DFT results

compound & space group & case & theory & calculated band gap [eV] & experimental value \\
\hline
CuAl4 & R-3m & - & HISS & 0.00 & - \\
AlP & No. 136 & - & sX-LDA & 2.07 & AlP (F-43m): band gap 2.5 eV (300 K) \\
ZnPd₃ & No. 139 & - & PBEsol+DMFT & 0.00 & - \\
Mg₃N₂ & No. 194 & - & SCAN & 1.94 & Mg3N2 (anti-bixbyite, Ia-3): band gap 2.8 eV \\
B₄N₃P & No. 8 & -1% biaxial strain in the (001) plane & LDA & 0.66 & - \\
BaCuZnSn & No. 160 & - & HSE06 & 0.00 & - \\
CoNbO₃ & No. 148 & - & SOGGA & 0.33 & - \\
InGa3P4 & P3m1 & -2.4% biaxial strain in the (10-10) plane & r2SCAN & 0.99 & - \\
W₃RhAl₄ & No. 65 & - & PBEsol+DMFT & 0.00 & - \\
beta-Zn₂P₂O₇ & - & - & LDA & 3.81 & - \\
LaInF₆ & No. 225 & - & PBEsol & 6.08 & - \\
Ti₆Au₄InPb & No. 139 & - & r2SCAN & 0.00 & - \\
TaAl & No. 194 & - & MS2 & 0.00 & TaAl (phase not stated): band gap 0 eV (metallic, no gap) \\
Ca₂AuO₂Br & No. 166 & -4.5% biaxial strain in the (0001) plane & DD-RSH-CAM & 4.79 & - \\
Pb4ZnS5 & I4 & on the lattice of Pb4CdS5 & HSE06 & 1.72 & - \\
rock-salt InN & - & -3% uniaxial strain along [110] & HSE06 & 1.02 & InN (phase not stated): band gap 0.7 eV (298 K, low doping, approximate) \\